{"compound": "Ti4GaSiC2", "space_group": "P-6m2, hexagonal", "method": "PET-OMat-S (machine-learned potential)", "formation energy [eV/atom]": -0.8}
{"compound": "P3Cl14Br", "space_group": "I4/m, tetragonal", "system": "ε_[110] = -3%, uniaxial", "method": "SCAN+rVV10", "calculated smallest direct gap [eV]": 2.157}